DFT results

We ran transition-state theory on rev-vdW-DF2//r²SCAN+rVV10 on the etch step *WO2F + *F → WO2F2(g) (the W is an adatom, and takes F from the terrace) on W(110) with 8.0×10¹⁴ F/cm² on its terrace (1.13 nm² cell) (remark: not checked against measurements; the products lie above the transition state; the saddle may be that of another motion) and found that its log10 of the rate constant of crossing the barrier in s⁻¹ from the start of the path, 25 °C is 9.0, its log10 of the rate constant of crossing the barrier in s⁻¹ from the start of the path, 250 °C is 10.7 and its log10 of the rate constant of crossing the barrier in s⁻¹ from the start of the path, 600 °C is 11.6. We ran PBE0-D3(BJ)//ωB97X-D3(BJ) on the gas-phase abstraction Rh(cod)Cp + OH → Rh(cyclo[CH2CH2CHCHCH2CHCHCH])Cp + H2O (cod: 1,5-cyclooctadiene) (remark: the same calculation in ωB97M-V missed its lab check on transition metals' reaction enthalpies) and found that its heat of reaction ΔH at 298 K is -120.4 kJ/mol. We ran rev-vdW-DF2//r²SCAN+rVV10 on the etch step *Co + *I → CoI(g) (the Co is an adatom, and takes I from the terrace) on Co(0001) with 1.2×10¹⁴ I/cm² on its terrace (0.84 nm² cell) (remark: not checked against measurements) and found that its ΔE_rxn (to adsorbed products) is 0.16 eV. We ran HSE06 hybrid DFT on a Ge2O≡Si• center near the interface of HfO2/SiO2 with Si0.75Ge0.25(001) coherently strained to Si (0.4 Å into the Si0.75Ge0.25 from interface 4, the lower (001) face of Si0.75Ge0.25 against SiO2, total charge +1, reaction: Si-H + H in a bond of the channel → bare Si + H2) (remark: one path at one site in one model; this method missed its lab check) and found that its initial state (IS) energy with the zero set at the noninteracting neutral dangling bond, gas-phase H2 and Si0.75Ge0.25 valence-band-edge hole is -0.49 eV, its transition-state energy relative to an isolated neutral dangling bond, gas-phase H2 and a hole at the valence-band maximum of Si0.75Ge0.25 is 0.76 eV and its final-state energy EFS measured from the separated neutral dangling bond, gas-phase H2 and hole at the top of the Si0.75Ge0.25 valence band is -0.07 eV. We ran rev-vdW-DF2 on atomic Ru adsorbed on Ru(0001) precovered with 9.8 CO per nm² (1.02 nm² cell) (remark: this method missed its lab check on clean surfaces) and found that its formation energy relative to Ru(s) is 1.45 eV and its E_ads − E_ads(clean surface), positive if weaker is 0.11 eV. When Pca2₁ ZrO2 with In on 3.12% and Ta on 3.12% of the cation sites (stress-free, one quasi-random Zr30InTaO64 cell, uniform polarization reversal with the polar and spacer layers swapping roles) is calculated with r2SCAN meta-GGA (remark: not checked against measurements), the energy difference between the reversed and initial states at fixed dopant positions is -0.4 meV per formula unit and the spontaneous polarisation along c, taken as half the switched charge is 51.3 μC/cm². We ran r2SCAN meta-GGA on Ga_{i}-C_{O} in β-Ga2O3 (charge +1, at a 3-fold site of O and a 4-fold site of Ga, C1 but nearly Cs symmetry, atom: the defect's C, with 4 Ga as neighbours) and found that its ωE (stiffest axis, all other atoms clamped) is 892 cm-1, its Einstein-oscillator wavenumber ν̃_E for one atom vibrating along its second-stiffest axis in an otherwise rigid lattice is 724 cm-1 and its lowest vibrational wavenumber from the single-atom partial Hessian (all other atoms frozen) is 703 cm-1. We ran r2SCAN meta-GGA on a Zn atom (bonded to 4 O; 3.77 Å from the defect) at interstitial H (charge -1; as H on metal; nearest metals Zn at 1.6 Å, In at 1.9 Å, Zn at 2.4 Å, Zn at 2.7 Å and In at 2.8 Å) in amorphous In-Zn-O with In:Zn = 1:1 (remark: such values missed their lab check; a learned potential made the glass; usually not the lowest form at this charge) and found that its zinc-67 quadrupolar coupling C_Q is 26.6 MHz and its EFG asymmetry parameter η is 0.20. When V_{C}-O_{C} in 4H-SiC (4H polytype, charge -1, spin 1/2, on the hexagonal site of C and the quasi-cubic site of C, about Cs symmetry, nucleus: Si with 2 C at 2.19 to 2.20 Å and 3 Si at 2.30 to 2.42 Å, with the most spin) is calculated with HSE06 hybrid DFT (remark: the isotropic part lacks core polarization), the isotropic ²⁹Si hyperfine parameter A_iso is -767 MHz and the A_dip(²⁹Si) (A∥ = A_iso + 2A_dip) is -7.55 MHz. We ran transition-state theory with Eckart tunneling on ωB97M-V//ωB97X-D3(BJ) on the gas-phase abstraction Ni(tmeda)Cl2 + OH → Ni(CH3N(CH3)CH2CHN(CH3)CH3)Cl2 + H2O (tmeda: tetramethylethylenediamine) (remark: not checked against measurements; spin-contaminated) and found that its log10(k∞/cm³ molecule⁻¹ s⁻¹) at 100 °C is -20.0, its log10(k∞/cm³ molecule⁻¹ s⁻¹) at 200 °C is -18.8, its log10(k∞/cm³ molecule⁻¹ s⁻¹) at 300 °C is -17.9 and its log10(k∞/cm³ molecule⁻¹ s⁻¹) at 400 °C is -17.2. When MoO2Cl2 adsorbed on a full inhibitor layer of iodoethane (bound by EtI + H* → C2H5* + HI; 4.5 per nm²), less one molecule per cell, on amorphous Al2O3 with 7.2 OH per nm² (1.11 nm² cell, gas at 10 Pa) is calculated with transition-state theory on HSE06-D3(BJ)//r²SCAN+rVV10 (remark: not checked against measurements; one patch of a glass that a learned potential made; the slab has a lower form; with estimated vibrations), the log10(equilibrium coverage) of the molecularly adsorbed species at 400 °C, as a fraction of sites and with reactions neglected is -4.7. We ran harmonic transition-state theory on r²SCAN+rVV10//rev-vdW-DF2 on the reaction O2* → 2 O* on Si-terminated hexagonal MoSi2(10-11) (remark: the same calculation in rev-vdW-DF2 missed its lab check on barriers; it probably has a faster way to split) and found that its log10 of the forward rate coefficient in s⁻¹ at 200 °C is 12.7, its log10 of the forward rate coefficient in s⁻¹ at 300 °C is 12.7, its log10 of the forward rate coefficient in s⁻¹ at 400 °C is 12.8 and its log10 of the reactive sticking probability at 300 °C is 0.0.